glassy Ag–Te–S (5 at.% Ag, 78 at.% Te and 17 at.% S) / r²SCAN with HSE06's shift (remark: a learned potential made the glass) / real part of the refractive index at 1550 nm: 4.710
glassy Si–Te–Se (9 at.% Si, 77 at.% Te and 14 at.% Se) / r²SCAN with HSE06's shift (remark: a learned potential made the glass) / real part of the refractive index at 1550 nm: 4.215
glassy Si–Se (12 at.% Si and 88 at.% Se) / r²SCAN with HSE06's shift (remark: a learned potential made the glass) / real part of the refractive index at 1550 nm: 2.457
glassy Ge–As–Se (25 at.% Ge, 31 at.% As and 44 at.% Se) / r²SCAN with HSE06's shift (remark: a learned potential made the glass) / real part of the refractive index at 1550 nm: 3.034